According to PBEsol, MAX-phase Ti2GaN has a calculated VBM–CBM gap of 0.0 eV.
At the HSE06 level, TbPS4 (space group I41/acd) (remark: 4f levels left out) shows a calculated Eg (direct) of 3.24 eV and a calculated Eg^SOC of 3.20 eV.